RPBE ΔSCF on r²SCAN+rVV10 geometries run on clean NiSi(010) surface (indexed in Pnma with b as the shortest axis), O atom (in OH; bonded to H, and to Si of the surface) of reacted acetic acid (split into C2H3O (on Ni and Si) and OH (on Si)), coverage 0.89 per nm² (remark: not checked against measurements; the thin slab distorts; the surface is metastable, as it has a lower form; other products may be lower) finished: O 1s BE shift (adsorbate-free surface WF added, ref. O bound to H and C in AcOH gas) = -4.15 eV
r²SCAN-D4//ωB97X-D3(BJ) run on dissociative attachment process e + XeF4 → F + XeF3⁻ in the gas phase (remark: not checked against measurements) finished: thermodynamic threshold energy at 0 K = -1.58 eV
ωB97M-V//ωB97X-D3(BJ) run on the gas-phase ion-pair formation e⁻ + InCl3(OMe2) → InCl2(OMe2)⁺ + Cl⁻ + e⁻ (remark: not checked against measurements) finished: thermodynamic threshold energy at 0 K = 7.31 eV
DFT (LDA) run on polar Pca2₁ orthorhombic Hf0.5Zr0.5O2, stress-free, one quasi-random Hf16Zr16O64 cell, uniform polarization reversal with oxygen crossing the cation planes, through Pbcm (remark: the same calculation in r2SCAN+rVV10 missed its lab check; real films switch at far lower fields) finished: intrinsic Ec from the steepest slope of the path (forward) = 16.1 MV/cm, backward intrinsic coercive field (maximum-slope estimate from the switching path) = 16.1 MV/cm
DFT-r2SCAN run on NiSi2 (space group Fm-3m), interstitial Ni (remark: this method missed its lab check on diffusion in compounds) finished: E_mig = 1.66 eV
HSE06 on r²SCAN geometries run on indium gallium oxide (amorphous, 3 In per 1 Ga), Ga atom (neighbours O at 1.79, 1.82 and 1.83 Å; H at 1.67 Å; nearest metal Ga at 3.06 Å; 1.67 Å from the defect) at an O vacancy holding one H (charge -1; as H on metal; the missing O was bonded to 2 In and 2 Ga; nearest metals Ga at 2.0 Å, In at 2.2 Å, In at 2.4 Å, Ga at 2.5 Å and Ga at 3.3 Å) (remark: such values missed their lab check; a learned potential made the glass; it may ionize in a larger cell; metals trap two of the electrons, and in HSE06 such forms are almost never as stable as charge +1; includes a lasting rearrangement of the glass; the sign means little, as η is near 1) finished: ⁷¹Ga C_Q = 18.1 MHz, EFG asymmetry parameter η = 1
r²SCAN+rVV10 run on H-terminated Si(110) except at the reaction site, reaction Br* + H* → HBr(g) (recombinative desorption) at two bonded surface atoms (Si-Br and Ge-H), 1.25 nm² cell finished: R(Br-H) in the transition-state geometry, new bond = 1.47 Å, d(Ge–H) at the TS (bond cleaved) = 2.55 Å, d(Si–Br) at the TS (bond cleaved) = 2.72 Å, lower bound on the imaginary vibrational wavenumber of the transition state = 76 1/cm
LAK run on O vacancy in a stack of orthorhombic Hf0.5Zr0.5O2 between W(001) electrodes, 2.0 Å from the electrode's outer plane at interface 1, at a site bonded to 2 Hf + 1 W, 7.5×10¹³ per cm² (remark: one site in one model) finished: number of electrons the electrode gains from the defect, from Bader analysis = 0.82
CCSD(T)//PBE0-D3(BJ) run on gas-phase reaction [Zn(OH)2]2 → 2 Zn(OH)2 (remark: not checked against measurements) finished: ΔH_diss at 298 K = 167.9 kJ mol⁻¹
r²SCAN+rVV10 run on non-crystalline Si3N4 with 4.3 surface NH2 and 4.3 surface NH per square nanometer, reaction [C2H3O2]* + Hf(NEtMe)4 → NEtMe* + [C2H3O2]Hf(NEtMe)3 (Hf(NEtMe)4 = tetrakis(ethylmethylamido)hafnium) at a full inhibitor layer of acetic acid (bound by AcOH + NH2* → C2H3O2* + NH3; 4.3 per nm²), less one molecule per cell,, 1.16 nm² cell (remark: not checked against measurements; from a constrained structure, not a true saddle; its edge-sharing tetrahedra may be unusually reactive; one patch of a glass that a learned potential made; the slab has a lower form) finished: apparent barrier (transition state vs. separated reactants) = 0.94 eV
rev-vdW-DF2//r²SCAN+rVV10 run on bare TiN(100) slab, reaction Mo(PhEt)2 → Mo(PhEt)* + PhEt* (Mo(PhEt)2 = bis(ethylbenzene)molybdenum) at a full inhibitor layer of ethanol (bound by EtOH → C2H5O* + ½ H2; 6.7 per nm²), less one molecule per cell,, 1.78 nm² cell (remark: not checked against measurements; from a constrained structure, not a true saddle) finished: apparent barrier (transition state vs. separated reactants) = 2.89 eV, surface reaction barrier starting from the adsorbed state = 3.63 eV, transition-state energy difference between the inhibited and uninhibited surfaces (inhibited − uninhibited, each at its best site) = 2.69 eV
PBEsol on r²SCAN geometries run on Nb2N (space group P-31m, #162), Ru replacing Nb, rich limits set by the pure elements or spontaneous vacancies, ignoring other compounds (remark: not checked against measurements) finished: solution energy of Ru under Nb-rich conditions, relative to bulk Ru = 2.14 eV, solution energy of Ru under N-rich conditions, relative to bulk Ru = 0.53 eV
optB88-vdW//rev-vdW-DF2 run on reaction Cu(dmap)* + H* → Cu* + Hdmap* on Al-terminated θ-CuAl2(001), Hdmap: 1-dimethylamino-2-propanol, dmap: 1-dimethylamino-2-propoxide (remark: the same calculation in rev-vdW-DF2 missed its lab check; the saddle is only one stage's, and another may be higher; DFT didn't follow the whole path) finished: barrier height from the separately adsorbed reactants = 1.87 eV
DFT-r2SCAN run on amorphous-phase InGaZnO4, Zn atom (bonded to 4 O; 3.57 Å from the defect) at an O vacancy (charge 0; the missing O was bonded to 1 Ga and 2 Zn; nearest metals Zn at 1.8 Å, Zn at 2.4 Å, Ga at 3.5 Å, Zn at 3.6 Å and Zn at 3.6 Å) (remark: not checked against measurements; a learned potential made the glass; it may ionize in a larger cell; includes a lasting rearrangement of the glass; with the core hole its sign may differ) finished: initial-state zinc 1s core-electron binding energy minus its mean value in the film without defects = -0.14 eV, initial-state ΔBE(Zn 1s) vs. the same atom without the defect = -0.41 eV
HSE06 (relaxed in HSE06) + transition-state theory with r²SCAN prefactors run on amorphous indium gallium zinc oxide (In:Ga:Zn = 3:1:2 in atomic ratio) with interstitial hydrogen, mean over samples (remark: a learned potential made the glass; the activation energy is too high, to judge by measurements) finished: log10 diffusion coefficient (cm²/s) of the defect with charge +1 at T = 100 °C = -18.0, log10 diffusion coefficient (cm²/s) of the defect with charge +1 at T = 200 °C = -14.5, log10 diffusion coefficient (cm²/s) of the defect with charge +1 at T = 300 °C = -12.2, log10 diffusion coefficient (cm²/s) of the defect with charge +1 at T = 400 °C = -10.6
DFT-PBEsol run on Hf0.5Zr0.5O2 (Pbcn, SG 60) with cadmium at 3.12% of cation sites, charge neutrality being kept by oxygen vacancies at 1.56% of oxygen sites, stress-free, one quasi-random Zr16Hf15CdO63 cell (remark: not checked against measurements) finished: relative energy (polar Pca2_1 phase = 0) = 102.1 meV per formula unit
r²SCAN with half a core hole run on a-InGaZnO (In:Ga:Zn = 1:2:1), O atom (neighbours Ga at 1.83 Å (which has 5 O), Zn at 1.86 Å (4 O), Zn at 2.00 Å (5 O)), defect-free, quenched sample 4, 1 eV broadening, energy scale calibrated to ZnO's measured peak (remark: such values missed their lab check; a learned potential made the glass) finished: O K-edge absorption threshold (taken at a cross-section of 0.25 Mb) = 532.27 eV, intensity-weighted mean energy of the O K-edge absorption (528–548 eV) = 538.98 eV, E_peak (O K-edge XAS, peak 1 of 2) = 536.2 eV, energy of the 2nd of 2 maxima in the oxygen K-edge X-ray absorption spectrum = 541.4 eV
scalar-relativistic Hartree-Fock run on single gas-phase pair of neutral C and Cs atoms, lowest electronic state found, classical scattering by the repulsive part of the potential, by centre-of-mass energy (remark: not checked against measurements) finished: diffusion cross section at 100 eV = 3.23 Å², diffusion cross section at 300 eV = 1.79 Å², diffusion cross section at 1000 eV = 0.821 Å², diffusion cross section at 3000 eV = 0.353 Å²
DFT-r2SCAN run on α-quartz SiO2 (space group P3221), F on O's site next to a vacancy of Si, charge -2, C1 symmetry, atom: the defect's F, with 1 Si as neighbours finished: on-site IFC along the stiffest principal axis (rest of the lattice fixed) = 39.3 eV/Å², on-site force constant along the intermediate principal axis (all other atoms fixed) = 3.58 eV/Å², lowest eigenvalue of the single-atom Hessian (all other atoms frozen) = 3.41 eV/Å²
rev-vdW-DF2 run on *MoO2Br2 → *MoOBr2 + *O on Mo(110) predosed with boron to 23.2 atoms nm⁻², 1.12 nm² cell finished: molybdenum-oxygen distance in the activated complex (bond being broken) = 2.78 Å, absolute value of the transition-state imaginary frequency, frozen slab = 30 1/cm, q_ads(TS), net Bader charge = -1.18 e
RPBE on rescaled r²SCAN geometries run on additional N atom in a-Ru50Ta50, in one cell, at the highest saddle of the easiest endless path, with nearby atoms Ta 2.01, Ru 2.02, Ta 2.03, Ta 2.31 Å away, without zero-point energy (remark: not checked against measurements; for H in metallic glasses such barriers are mostly above the measured ones; a learned potential made the glass) finished: activation energy for permeation per atom relative to N2 gas = 0.29 eV, activation barrier for diffusion = 1.78 eV
optB88-vdW//rev-vdW-DF2 run on TaCp(CO)4 adsorbed on Si-terminated TaSi2(10-12) (remark: the same calculation in rev-vdW-DF2 missed its lab check; the surface itself rearranges) finished: adsorption energy, with more negative values meaning stronger binding = -1.20 eV, ΔEf [Ta(s), CH4(g), H2O(g), H2(g) reference] = 11.31 eV
B2GP-PLYP-D3(BJ)//ωB97X-D3(BJ) run on the gas-phase dissociative ionization e⁻ + LaCl2(NHMe) → LaCl(NHMe) + Cl⁺ + 2 e⁻ (remark: not checked against measurements) finished: thermodynamic threshold energy at 0 K = 18.25 eV
ωB97M-V//PBE0-D3(BJ) run on gas-phase reaction Fe(iPr-amd)3 → Fe(iPr-amd)2 + iPr-amd, iPr-amd: N,N'-diisopropylacetamidinato (remark: not checked against measurements; a ground state's spin is unsure) finished: bond dissociation energy at 298 K (as an enthalpy) = 183.3 kJ mol⁻¹, ΔrG (298 K, 1 bar) = 107 kJ mol⁻¹, ΔrG (500 K, 1 bar) = 56 kJ mol⁻¹, ΔrG (700 K, 1 bar) = 6 kJ mol⁻¹